Simulation summary

| Compound | Symmetry | System | observed | Functional | Remark | Result |
|---|---|---|---|---|---|---|
| orthorhombic Ru₃Mo₂NiCu₂ | C222, orthorhombic | - | - | PET-OMat-S (machine-learned potential) | - | lowest optical phonon at the zone centre (negative if imaginary) 26.12 cm⁻¹ |
| O3-sodium chromium oxide | R-3m, rhombohedral | under uniaxial strain of -3% in the [1-100] direction, other dimensions fixed | - | DFT-PBEsol | not the ground state | lowest optical phonon at the zone centre (negative if imaginary) 190.9 cm⁻¹ |
| Si2As2O | Cmc21 | - | - | SevenNet-l3i5 (machine-learned potential) | - | lowest optical phonon at the zone centre (negative if imaginary) 69.73 cm⁻¹ |
| cubic Li₂GdIn | Fm-3m, cubic | - | - | PET-OMat-S (machine-learned potential) | - | lowest optical phonon at the zone centre (negative if imaginary) 99.94 cm⁻¹ |
| 2H-WSe2 | P63/mmc | +1.6% uniaxial strain along [1-100] | - | MACE-MPA-0+D3(BJ) (machine-learned potential) | - | lowest optical phonon at the zone centre (negative if imaginary) 20.97 cm⁻¹ |
| monoclinic Pt₃Cd₄ | C2/m, monoclinic | - | - | PET-OMat-S (machine-learned potential) | - | lowest optical phonon at the zone centre (negative if imaginary) 43.03 cm⁻¹ |
| orthorhombic diniobium pentoxide | Pmmn, orthorhombic | - | - | DFT-r2SCAN | - | lowest optical phonon at the zone centre (negative if imaginary) 39.34 cm⁻¹ |
| cubic NiV₂ | Fm-3m, cubic | - | - | DFT-PBEsol | - | lowest optical phonon at the zone centre (negative if imaginary) 228.8 cm⁻¹ |
| monoclinic hafnium titanate | Pc, monoclinic | (001)-plane biaxial strain: -2.4% | - | PET-OMat-S (machine-learned potential) | - | lowest optical phonon at the zone centre (negative if imaginary) 117.7 cm⁻¹ |
| monoclinic Ga₅As₄Sb | Cm, monoclinic | - | - | MACE-MPA-0 (machine-learned potential) | - | lowest optical phonon at the zone centre (negative if imaginary) 55.93 cm⁻¹ |
| hexagonal HfSiC₂ | P6₃mc, hexagonal | lattice fixed to that of TiSiC₂ | - | DFT-PBEsol | - | lowest optical phonon at the zone centre (negative if imaginary) -48.91 cm⁻¹ |
| orthorhombic NbVN₂ | Pmm2, orthorhombic | (001)-plane biaxial strain: +0.8% | - | DFT-r2SCAN | - | lowest optical phonon at the zone centre (negative if imaginary) 260.9 cm⁻¹ |
| monoclinic IrNi₃GeSi₃ | Pm, monoclinic | - | - | PET-OMat-S (machine-learned potential) | - | lowest optical phonon at the zone centre (negative if imaginary) 108.0 cm⁻¹ |
| tetragonal indium(II) selenide | I4/mcm, tetragonal | - | - | DFT-r2SCAN | - | lowest optical phonon at the zone centre (negative if imaginary) -39.40 cm⁻¹ |
| HfSi | Cmmm | on the lattice of TiSi | - | DFT-PBE | - | lowest optical phonon at the zone centre (negative if imaginary) 171.9 cm⁻¹ |
| rhombohedral InGaScAlS₆ | R3, rhombohedral | - | - | SevenNet-l3i5 (machine-learned potential) | - | lowest optical phonon at the zone centre (negative if imaginary) 77.70 cm⁻¹ |
| cubic LiLu₄AlSe₈ | F-43m, cubic | - | - | DFT-PBEsol | - | lowest optical phonon at the zone centre (negative if imaginary) 38.99 cm⁻¹ |
| GaInO3 | R-3 | - | - | DFT-PBEsol | - | lowest optical phonon at the zone centre (negative if imaginary) 131.1 cm⁻¹ |
| Ag3Cl2Br | Immm | - | - | revPBE | - | lowest optical phonon at the zone centre (negative if imaginary) 29.21 cm⁻¹ |
| PbSnP2 | P3m1 | - | - | PBE+D3(BJ) | - | lowest optical phonon at the zone centre (negative if imaginary) 33.23 cm⁻¹ |
| tetragonal Al₂InN₃ | I4/mmm, tetragonal | lattice fixed to that of Sc₂InN₃ | - | PET-OMat-S (machine-learned potential) | - | lowest optical phonon at the zone centre (negative if imaginary) -263.3 cm⁻¹ |
| GaSe | - | sheet, +1% biaxial strain in its plane | - | MACE-MPA-0 (machine-learned potential) | - | lowest optical phonon at the zone centre (negative if imaginary) 55.56 cm⁻¹ |
| Al₂BN₃ | - | two-dimensional structure, -2% in-plane biaxial strain | - | DFT-PBE | - | lowest optical phonon at the zone centre (negative if imaginary) 108.4 cm⁻¹ |
| cristobalite-type boron arsenate | - | (110) in-plane biaxial strain of +1.5%, no out-of-plane cell relaxation | unstrained BAsO4 (tetragonal, I-4): refractive index = 1.68 (at 589 nm) | DFT-PBEsol | - | lowest optical phonon at the zone centre (negative if imaginary) 191.9 cm⁻¹; mean electronic relative permittivity 3.056; long-wavelength refractive index (mean over directions) 1.748 |
| orthorhombic TaRe | Cmmm, orthorhombic | - | - | DFT (LDA) | - | lowest optical phonon at the zone centre (negative if imaginary) 140.6 cm⁻¹ |
| tetragonal AgCu₂Br₃ | I-4m2, tetragonal | - | - | PET-OMat-S (machine-learned potential) | - | lowest optical phonon at the zone centre (negative if imaginary) 27.19 cm⁻¹ |
| CsCl-type nickel monoaluminide | - | (111)-plane biaxial strain: +0.8% | - | PET-OMat-S (machine-learned potential) | - | lowest optical phonon at the zone centre (negative if imaginary) 280.7 cm⁻¹ |
| orthorhombic SnGe₃Se₄ | Cmmm, orthorhombic | - | - | PET-OMAD-S (machine-learned potential) | - | lowest optical phonon at the zone centre (negative if imaginary) -86.98 cm⁻¹ |
| orthorhombic TaNbP₂ | Imm2, orthorhombic | - | - | DFT-r2SCAN | - | lowest optical phonon at the zone centre (negative if imaginary) 159.4 cm⁻¹ |
| hexagonal molybdenum monophosphide | P-6m2, hexagonal | (0001)-plane biaxial strain: -0.8% | - | PET-MAD-S 1.6 (machine-learned potential) | - | lowest optical phonon at the zone centre (negative if imaginary) 344.8 cm⁻¹ |
| orthorhombic AgAu₂ | Immm, orthorhombic | (001)-plane biaxial strain: -3% | - | EAM (force field) | - | lowest optical phonon at the zone centre (negative if imaginary) 76.75 cm⁻¹ |
| cubic trizirconium tetranitride | I-43d, cubic | - | - | DFT-PBE | - | lowest optical phonon at the zone centre (negative if imaginary) 83.18 cm⁻¹; mean electronic relative permittivity 7.222 |